{"compound": "NaMgN", "space_group": "P-6m2, hexagonal", "method": "r²SCAN+rVV10", "density ρ [g/cm3]": 2.26, "ΔE vs. competing phases [meV/atom]": 272, "cohesive energy [eV per atom]": 2.88}
{"compound": "Ta3WS8", "space_group": "P6_3/mmc, hexagonal", "method": "DFT (r2SCAN)", "density ρ [g/cm3]": 6.80, "ΔE vs. competing phases [meV/atom]": 12, "cohesive energy [eV per atom]": 5.74, "total density of states (TDOS) at E_F [per eV per atom]": 0.57}
{"compound": "UO2Br2", "space_group": "I4/mmm", "method": "hybrid DFT (HSE06)", "calculated band gap [eV]": 2.19}
{"compound": "Mg2In3Te5", "space_group": "Immm, orthorhombic", "method": "r²SCAN+rVV10, for the best-conducting or the mean polarisation", "lowest plasmon excitation energy (polarization-averaged or polarized along the best-conducting direction) [eV]": 14.41}
{"compound": "AgBaLuSe3", "space_group": "Cmcm, orthorhombic", "method": "r²SCAN+rVV10", "calculated Kane energy parameter of the lowest vertical band-to-band transition [eV]": 0.13, "calculated offset of the absorption edge above E_g [eV]": 0.50}
{"compound": "Ca2GaN", "space_group": "Cmcm, orthorhombic", "method": "r²SCAN+rVV10", "magnetic moment per atom [Bohr magnetons per atom]": 0.00}
{"compound": "CaBe2Ge2", "space_group": "P-3m1, trigonal", "method": "DFT (r2SCAN)", "calculated band gap [eV]": 0.00}
{"compound": "LiCu", "space_group": "R-3m", "method": "phonons alone in PBEsol, at 300 K", "300 K mean free path of conduction electrons [nm]": 12.7}
{"compound": "Cr2B", "space_group": "Fddd, orthorhombic", "method": "r²SCAN, from the optical spectrum", "Drude plasma energy ħω_p [eV]": 2.17}
{"compound": "Nb2CAs MAX phase", "space_group": "P6_3/mmc, hexagonal", "method": "r²SCAN+rVV10", "magnetic moment per atom [Bohr magnetons per atom]": 0.00}
{"compound": "monoclinic Pb3(PO4)2", "space_group": "C2/c", "method": "r²SCAN+rVV10", "dn_avg/dP [10⁻³ per GPa]": 19.23, "largest stress-optical coefficient [per TPa]": 20.6, "maximum acousto-optical figure of merit n⁶p²/(ρv³) for longitudinal sound waves [10⁻¹⁵ s³/kg]": 30.35, "largest Brillouin scattering figure of merit n⁷p²/ρv [10⁻⁹ m² s/kg]": 402.5}
{"compound": "SrAlSiH", "space_group": "P3m1", "method": "r²SCAN+rVV10", "average electron effective mass [m_e]": 0.35}